DFT results

According to DFT (r2SCAN), cubic Cr<sub>4</sub>Ru<sub>8</sub>Be<sub>3</sub>Sn (Pm-3m) has an incompressibility of 237 GPa.
According to WC, a thin film exposing the (110) face of Ta<sub>2</sub>W (approximately 9 Å thick, {611} in cubic notation, with manganese replacing the outermost tungsten) has a near-Fermi-level density of states (DOS, window half-width ≈ 0.2 eV) of 1.036 states/eV per atom, a spin polarization P close to the Fermi level of -1.24 % and a largest single-site spin moment (m<sub>max</sub>) of 2.741 μB.
At the DFT (PBEsol) level, triclinic Zn<sub>12</sub>Sb<sub>5</sub>As<sub>3</sub>O<sub>24</sub> (P1) shows a theoretical density of 4.750 g/cm³, a mean nearest-neighbour distance of 1.902 Å, a lattice parameter a of 5.245 Å, a lattice parameter b of 8.311 Å, a lattice constant c of 16.24 Å and an avg. distance from As to its 3 NNs of 1.794 Å.
At the hybrid DFT (HSE06) level, substitutional Mg on the Si site (MgSi) in pyrite-type SiN<sub>2</sub> (substituted fraction x = 1/16) shows a calculated largest energy gap near the Fermi level of 6.099 eV and a calculated HOMO-LUMO gap of 0.000 eV.
At the r²SCAN+D4+SOC level, the (1 0 0) surface plane of tetragonal Ra<sub>2</sub>MgF<sub>6</sub> (I4/mmm) (film thickness 8.2 Å) shows an ionization energy of 7.42 eV.
According to WC, the (0 1 0) surface plane of orthorhombic Au<sub>6</sub>CuAl<sub>2</sub> (Fmmm) (film thickness 11.2 Å) has an electron work function of 4.70 eV.
At the SevenNet-0 (machine-learned potential) level, neutral antisite Pt on the Ge sublattice (PtGe) (next to 2 Pt and 4 W) in orthorhombic WPt<sub>2</sub>Ge<sub>3</sub> (Pmc2<sub>1</sub>) (pure-element reservoirs, 24-atom supercell) (remark: doubtful: it relaxed to a cell whose proportions differ from the given one's by over 8%) shows an E<sub>form</sub> of -0.11 eV.
At the DFT (PBEsol) level, orthorhombic La<sub>3</sub>Ga<sub>3</sub>Ge (Imm2) shows a θ<sub>D</sub> from the mean sound velocity of 255.2 K.
At the HSEsol level, a thin film exposing the (010) face of CaNiAl (film thickness ~8 Å, plane indexed on the ordered lattice, Co replacing the outermost Ni atoms) shows a near-Fermi-level density of states (DOS, window half-width ≈ 0.2 eV) of 0.566 states/eV per atom, a spin polarization P close to the Fermi level of -11.17 % and a largest single-site spin moment (m<sub>max</sub>) of 1.845 μB.
According to hybrid DFT (HSE06), the (11-20) surface plane of rhombohedral Hg<sub>2</sub>Zn<sub>3</sub>SeTe<sub>4</sub> (R3m) (film thickness 8.7 Å) has a calculated bandgap energy of 1.84 eV.
According to SCAN+rVV10, a neutral S monovacancy (VS) in monoclinic Ba<sub>4</sub>Bi<sub>2</sub>S (C2/m) (pure-element reservoirs, 28-atom supercell) (remark: doubtful: it includes the strain energy of another functional's geometry) has an E<sub>form</sub> of 4.96 eV.
According to DFT (PBEsol), rhombohedral InAl<sub>3</sub>BAs<sub>5</sub> (R3m) has an arithmetic mean of the Voigt and Reuss shear moduli of 36.36 GPa, a Young's modulus (Voigt–Reuss–Hill average) of 93.53 GPa, a single-crystal elastic constant C11 of 118.6 GPa, a single-crystal elastic constant C12 of 49.08 GPa, a single-crystal elastic constant C13 of 41.16 GPa and a single-crystal elastic constant C33 of 159.4 GPa.
According to DFT (PBEsol), Te substituting for Cu in delafossite LaCuO2 (R-3m) (12.5% Te) (remark: doubtful) has a total spin magnetic moment of the cell of 0.123 μB and a largest single-site spin moment (m<sub>max</sub>) of 0.021 μB.
According to DFT (r2SCAN), the (1 0 1) surface plane of tetragonal La<sub>2</sub>PdGa<sub>10</sub> (I4/mmm) (film thickness 8.6 Å) has an electron work function of 4.16 eV.
At the DFT (LDA) level, the (0 1 0) surface plane of orthorhombic Au<sub>3</sub>Sn<sub>2</sub> (Fdd2) (film thickness 7.0 Å) shows an electron work function of 4.60 eV.
According to SG4, the (1 1 0) surface plane of tetragonal WRu<sub>3</sub>CoSi<sub>5</sub> (P4mm) (film thickness 6.2 Å) (remark: doubtful: the k-mesh, or the interpolation on it, may be too coarse) has an electron work function of 4.80 eV.
At the DFT (r2SCAN) level, TiVMo2N4 (P3m1) shows a calculated bandgap energy of 0.00 eV.
At the PET-OMAD-S (machine-learned potential) level, the (0 0 1) surface plane of tetragonal PdCu<sub>2</sub> (I4/mmm) (film thickness 4.5 Å) shows a surface energy of 1.94 J/m^2.
According to SevenNet-0 (machine-learned potential), a Nb-on-Ta substitution in Ta2WVS8 (P-6m2) (site fraction 1/6) (remark: doubtful: it includes the strain energy of another functional's geometry) has a substitution energy of 0.10 eV.
According to r²SCAN+D4, the (0 1 0) surface plane of monoclinic Be<sub>2</sub>HgZnS<sub>4</sub> (Cm) (film thickness 9.2 Å) has an ionization energy of 6.12 eV.
According to r²SCAN+SOC, the (1 1 0) surface plane of monoclinic Tl<sub>2</sub>Pb<sub>2</sub>Se<sub>3</sub> (C2/m) (film thickness 12.4 Å) (remark: doubtful: it includes the strain energy of another functional's geometry) has a surface energy of 0.25 J/m^2.
At the DFT (PBEsol) level, a neutral Rb monovacancy (VRb) in rhombohedral rubidium calcium chloride (R3c) (30-atom supercell) shows a total spin magnetic moment of the cell of 0.996 μB and a largest single-site spin moment (m<sub>max</sub>) of 0.123 μB.
At the SevenNet-0+D3(BJ) (machine-learned potential) level, monoclinic ZrSnO<sub>4</sub> (C2/c) shows an E<sub>form</sub> of -2.57 eV per atom.
According to DFT (LDA), substitutional Bi on the Pb site (BiPb) (next to 6 Te) in monoclinic Pb<sub>3</sub>Sn<sub>3</sub>SeTe<sub>5</sub> (P2/m) (substituted fraction x = 1/6) has a substitution energy of 0.94 eV.